compound & symmetry & theory & result \\
\hline
CeIrI & P-3m1 & r2SCAN+rVV10 & average atomic basin volume of cerium from Bader analysis 21.2 Å³; average atomic basin volume of iridium from Bader analysis 23.6 Å³; average atomic basin volume of iodine from Bader analysis 48.0 Å³ \\
Bi$_2$CuRuO$_6$ & P2$_1$/c, #14 & r2SCAN+U & average atomic basin volume of bismuth from Bader analysis 16.6 Å³; average atomic basin volume of copper from Bader analysis 11.3 Å³; average atomic basin volume of ruthenium from Bader analysis 9.9 Å³; average atomic basin volume of oxygen from Bader analysis 11.9 Å³ \\
Ag$_3$Zn & Pmmn, #59 & r2SCAN & average atomic basin volume of silver from Bader analysis 17.4 Å³; average atomic basin volume of zinc from Bader analysis 13.7 Å³ \\
Ti3Nb3Sb2 & Pmm2 & r2SCAN & average atomic basin volume of titanium from Bader analysis 12.6 Å³; average atomic basin volume of niobium from Bader analysis 18.4 Å³; average atomic basin volume of antimony from Bader analysis 25.6 Å³ \\
Ba$_2$Pt$_3$AuGa$_4$ & P$\bar{4}$m2, #115 & r2SCAN & average atomic basin volume of barium from Bader analysis 24.2 Å³; average atomic basin volume of platinum from Bader analysis 26.5 Å³; average atomic basin volume of gold from Bader analysis 24.0 Å³; average atomic basin volume of gallium from Bader analysis 15.6 Å³ \\
HgV$_2$Cl$_4$ & C2/m, #12 & r2SCAN+U+rVV10 & average atomic basin volume of mercury from Bader analysis 43.4 Å³; average atomic basin volume of vanadium from Bader analysis 11.1 Å³; average atomic basin volume of chlorine from Bader analysis 27.1 Å³ \\
TaO2At & Cmcm & r2SCAN+rVV10 & average atomic basin volume of tantalum from Bader analysis 10.2 Å³; average atomic basin volume of oxygen from Bader analysis 13.2 Å³; average atomic basin volume of astatine from Bader analysis 42.4 Å³ \\
Tl$_2$Mg$_3$Br$_8$ & C2/m, #12 & r2SCAN+rVV10 & average atomic basin volume of thallium from Bader analysis 33.3 Å³; average atomic basin volume of magnesium from Bader analysis 6.0 Å³; average atomic basin volume of bromine from Bader analysis 38.2 Å³ \\
MgMn3Pt12 & P4/mmm & r2SCAN & average atomic basin volume of magnesium from Bader analysis 4.9 Å³; average atomic basin volume of manganese from Bader analysis 9.5 Å³; average atomic basin volume of platinum from Bader analysis 17.2 Å³ \\
Cr$_2$Co$_3$Ir$_3$ & Amm2, #38 & r2SCAN & average atomic basin volume of chromium from Bader analysis 9.5 Å³; average atomic basin volume of cobalt from Bader analysis 11.2 Å³; average atomic basin volume of iridium from Bader analysis 16.6 Å³ \\
Hf$_2$SnSb$_3$ & P$\bar{4}$m2, #115 & r2SCAN & average atomic basin volume of hafnium from Bader analysis 16.0 Å³; average atomic basin volume of tin from Bader analysis 23.6 Å³; average atomic basin volume of antimony from Bader analysis 29.1 Å³ \\
CaRuIrSi$_2$ & I$\bar{4}$m2, #119 & r2SCAN & average atomic basin volume of calcium from Bader analysis 12.7 Å³; average atomic basin volume of ruthenium from Bader analysis 19.9 Å³; average atomic basin volume of iridium from Bader analysis 23.8 Å³; average atomic basin volume of silicon from Bader analysis 13.8 Å³ \\
Ca$_4$GaSi$_3$ & Pmm2, #25 & r2SCAN & average atomic basin volume of calcium from Bader analysis 15.3 Å³; average atomic basin volume of gallium from Bader analysis 32.9 Å³; average atomic basin volume of silicon from Bader analysis 33.7 Å³ \\
NdOs$_2$B$_2$ & Fddd, #70 & r2SCAN & average atomic basin volume of neodymium from Bader analysis 18.6 Å³; average atomic basin volume of osmium from Bader analysis 19.3 Å³; average atomic basin volume of boron from Bader analysis 9.2 Å³ \\
FrLi$_3$Po$_2$ & C2/m, #12 & r2SCAN+rVV10 & average atomic basin volume of francium from Bader analysis 47.2 Å³; average atomic basin volume of lithium from Bader analysis 4.3 Å³; average atomic basin volume of polonium from Bader analysis 67.0 Å³ \\
Ca$_2$ZnN & Cmcm, #63 & r2SCAN & average atomic basin volume of calcium from Bader analysis 14.6 Å³; average atomic basin volume of zinc from Bader analysis 31.2 Å³; average atomic basin volume of nitrogen from Bader analysis 21.0 Å³ \\